Calculations on CaBiS2I (#12) with an optimally tuned hybrid (PBE-based, with a spin-orbit correction) yield an offset of the lowest direct gap above the band gap, calculated with the optimally tuned hybrid of 0.06 eV.

With an optimally tuned hybrid (PBE-based, with a spin-orbit correction), we obtain for CaInBr3 (Cmcm) an offset of the lowest direct gap above the band gap, calculated with the optimally tuned hybrid of 0.28 eV.

With an optimally tuned hybrid (PBE-based, with a spin-orbit correction), we obtain for Cs2Al2O3(O2) (#12) an offset of the lowest direct gap above the band gap, calculated with the optimally tuned hybrid of 0.20 eV.

With an optimally tuned hybrid (PBE-based, with a spin-orbit correction), we obtain for AgAlGeSe4 (#82) an offset of the lowest direct gap above the band gap, calculated with the optimally tuned hybrid of 0.00 eV.

Calculations on BaPbSn2O6 (#44) with an optimally tuned hybrid (PBE-based, with a spin-orbit correction) yield an offset of the lowest direct gap above the band gap, calculated with the optimally tuned hybrid of 0.36 eV.

Calculations on Tl2MgSiSe4 (I-42m) with an optimally tuned hybrid (PBE-based, with a spin-orbit correction) yield an offset of the lowest direct gap above the band gap, calculated with the optimally tuned hybrid of 0.04 eV.

With an optimally tuned hybrid (PBE-based, with a spin-orbit correction), we obtain for AcGaO3 (#167) an offset of the lowest direct gap above the band gap, calculated with the optimally tuned hybrid of 0.00 eV.

With an optimally tuned hybrid (PBE-based, with a spin-orbit correction), we obtain for Al2TeS4 (#87) an offset of the lowest direct gap above the band gap, calculated with the optimally tuned hybrid of 0.29 eV.

Calculations on Pb3MgNb2O9 (Cmmm) with an optimally tuned hybrid (PBE-based, with a spin-orbit correction) yield an offset of the lowest direct gap above the band gap, calculated with the optimally tuned hybrid of 0.14 eV.

Calculations on petedunnite (CaZnSi2O6) (C2/c) with an optimally tuned hybrid (PBE-based, with a spin-orbit correction) yield an offset of the lowest direct gap above the band gap, calculated with the optimally tuned hybrid of 0.20 eV.

Calculations on K2MoSe4 (#11) with an optimally tuned hybrid (PBE-based, with a spin-orbit correction) yield an offset of the lowest direct gap above the band gap, calculated with the optimally tuned hybrid of 0.10 eV.

With an optimally tuned hybrid (PBE-based, with a spin-orbit correction), we obtain for rubidium oxide (Rb2O) (#62) an offset of the lowest direct gap above the band gap, calculated with the optimally tuned hybrid of 0.00 eV.

With an optimally tuned hybrid (PBE-based, with a spin-orbit correction), we obtain for thortveitite-type magnesium pyroarsenate an offset of the lowest direct gap above the band gap, calculated with the optimally tuned hybrid of 0.00 eV.

Calculations on mercury(II) bromide iodide (HgIBr) (#59) with an optimally tuned hybrid (PBE-based, with a spin-orbit correction) yield an offset of the lowest direct gap above the band gap, calculated with the optimally tuned hybrid of 0.00 eV.

Calculations on K4S3Cl2 (#36) with an optimally tuned hybrid (PBE-based) yield an offset of the lowest direct gap above the band gap, calculated with the optimally tuned hybrid of 0.05 eV, an optimally tuned short-range exact-exchange fraction of 44.4 % and a spread of the Wannier function used for tuning of 4.89 Å².

With an optimally tuned hybrid (PBE-based, with a spin-orbit correction), we obtain for Zn2Se4O9 (#5) an offset of the lowest direct gap above the band gap, calculated with the optimally tuned hybrid of 0.02 eV.

Calculations on Cu2BeSiS4 (#121) with an optimally tuned hybrid (PBE-based, with a spin-orbit correction) yield an offset of the lowest direct gap above the band gap, calculated with the optimally tuned hybrid of 0.13 eV.

Calculations on alpha-PbO (P4/nmm) with an optimally tuned hybrid (PBE-based, with a spin-orbit correction) yield an offset of the lowest direct gap above the band gap, calculated with the optimally tuned hybrid of 1.33 eV.

With an optimally tuned hybrid (PBE-based, with a spin-orbit correction), we obtain for InAlO2 (#122) an offset of the lowest direct gap above the band gap, calculated with the optimally tuned hybrid of 0.37 eV.

With an optimally tuned hybrid (PBE-based, with a spin-orbit correction), we obtain for Nb2O3BrCl3 (#33) an offset of the lowest direct gap above the band gap, calculated with the optimally tuned hybrid of 0.00 eV.

Calculations on Na2B2O3(OH)2 (#13) with an optimally tuned hybrid (PBE-based) yield an offset of the lowest direct gap above the band gap, calculated with the optimally tuned hybrid of 0.00 eV, an optimally tuned short-range exact-exchange fraction of 37.6 % and a spread of the Wannier function used for tuning of 0.93 Å².

Calculations on NaMoO3F (P21/m) with an optimally tuned hybrid (PBE-based, with a spin-orbit correction) yield an offset of the lowest direct gap above the band gap, calculated with the optimally tuned hybrid of 0.05 eV.

Calculations on ZnWN2 (P63/mmc) with an optimally tuned hybrid (PBE-based, with a spin-orbit correction) yield an offset of the lowest direct gap above the band gap, calculated with the optimally tuned hybrid of 0.98 eV.

Calculations on LiBeAs (#129) with an optimally tuned hybrid (PBE-based, with a spin-orbit correction) yield an offset of the lowest direct gap above the band gap, calculated with the optimally tuned hybrid of 0.33 eV.